Calculated properties

hexagonal Ni6Ge2Si [P-62m], biaxial ε∥ = -2%, (0001) plane by r2SCAN -> electronic DOS in a window of about ±0.2 eV centered on the Fermi energy 0.277 states/eV per atom
monoclinic Nb2MoN3 [Cm] by PBEsol -> electronic DOS in a window of about ±0.2 eV centered on the Fermi energy 0.343 states/eV per atom, Voigt–Reuss–Hill shear modulus 218.6 GPa, isotropic Young's modulus in the Voigt–Reuss–Hill (VRH) scheme 543.2 GPa, isotropically averaged Drude plasma energy 4.003 eV, (ρλ)_avg over directions 13.87 10⁻¹⁶ Ω m², Poisson's ratio (Voigt–Reuss–Hill average) 0.242
tetragonal CuBa2 [I4/mmm], same cell size and shape as Ba2Ag by HISS -> electronic DOS in a window of about ±0.2 eV centered on the Fermi energy 0.971 states/eV per atom, Fermi-surface average of vF 4.069 10⁵ m/s
tetragonal MnSi2 (manganese disilicide) [I4/mcm] by BLYP+SOC -> electronic DOS in a window of about ±0.2 eV centered on the Fermi energy 0.598 states/eV per atom
rhombohedral AlZn3Ni3 [R-3m] by rev-vdW-DF2 (remark: doubtful) -> electronic DOS in a window of about ±0.2 eV centered on the Fermi energy 0.360 states/eV per atom
tetragonal ZnAuCuGeTe4 [I-4] by MS1 -> electronic DOS in a window of about ±0.2 eV centered on the Fermi energy 0.084 states/eV per atom
FePt3B2 [Fmm2] by optB88-vdW -> electronic DOS in a window of about ±0.2 eV centered on the Fermi energy 0.702 states/eV per atom, spin polarisation in the vicinity of the Fermi level -44.94 %, maximum local spin moment 2.615 μ_B
orthorhombic CuNi2Ta [Pmmm], same cell size and shape as TaPt2Cu by OFR2 -> electronic DOS in a window of about ±0.2 eV centered on the Fermi energy 0.844 states/eV per atom, Fermi-surface average of vF 3.269 10⁵ m/s
tetragonal PtCuCaSi2 [I-4m2] by PBEsol -> electronic DOS in a window of about ±0.2 eV centered on the Fermi energy 0.448 states/eV per atom, Voigt–Reuss–Hill shear modulus 51.91 GPa, isotropic Young's modulus in the Voigt–Reuss–Hill (VRH) scheme 135.9 GPa, C11 187.2 GPa, C12 58.80 GPa, C13 95.20 GPa
orthorhombic CuMo [Pmmn], same cell size and shape as TaCu by rSCAN -> electronic DOS in a window of about ±0.2 eV centered on the Fermi energy 0.774 states/eV per atom, Fermi-surface average of vF 3.622 10⁵ m/s
rhombohedral Cu3Mg2S4Te [R3m] by r2SCAN -> electronic DOS in a window of about ±0.2 eV centered on the Fermi energy 0.642 states/eV per atom
hexagonal In3Ag4Cu [P-6m2] by r2SCAN (remark: doubtful) -> electronic DOS in a window of about ±0.2 eV centered on the Fermi energy 0.375 states/eV per atom
HfTiNbN3 [I4mm], at 4.5 GPa by OFR2 -> electronic DOS in a window of about ±0.2 eV centered on the Fermi energy 0.335 states/eV per atom
hexagonal ZrAl2 (zirconium dialuminide) [P6/mmm] by HSEsol -> electronic DOS in a window of about ±0.2 eV centered on the Fermi energy 0.298 states/eV per atom, Fermi-surface average of vF 8.022 10⁵ m/s
orthorhombic Ni5Hf [Cmmm], biaxial ε∥ = +3%, (100) plane by HSE06 -> electronic DOS in a window of about ±0.2 eV centered on the Fermi energy 0.469 states/eV per atom, elastic strain energy 15.46 meV/atom, mean biaxial stress (tension positive) 6.321 GPa
tetragonal Fe3WSi2 [P4/mmm], +1.5% strain along the [100] axis, no transverse cell relaxation by mTASK -> electronic DOS in a window of about ±0.2 eV centered on the Fermi energy 0.369 states/eV per atom